Calculated properties

Formula	Space group	System	Method	Result
BaHgZn2	R3m	-	vdW-DF-cx	electronic density of states near the Fermi level (within about 0.2 eV) 0.672 states/eV per atom; mean Fermi velocity ⟨vF⟩ 4.611 10⁵ m/s
CGaV2	P63/mmc	under biaxial strain of +2% in the (0001) plane	PBEsol	electronic density of states near the Fermi level (within about 0.2 eV) 0.558 states/eV per atom; strain energy per atom 9.532 meV atom⁻¹; mean in-plane stress (negative in compression) 6.491 GPa
La2MgN3	Immm	-	HSE06	electronic density of states near the Fermi level (within about 0.2 eV) 0.692 states/eV per atom
F6HgK2	Fm-3m	-	LDA	electronic density of states near the Fermi level (within about 0.2 eV) 0.757 states/eV per atom